First-principles data

With MACE-MPA-0 (machine-learned potential), we obtain for SrPdZn2In (space group Imm2, No. 44) a ΔHf of -0.42 eV atom⁻¹.
With WC, we obtain for MoSi5C6 (space group P3m1) a DOS near EF (about ±0.4 eV) of 0.186 states/eV per atom.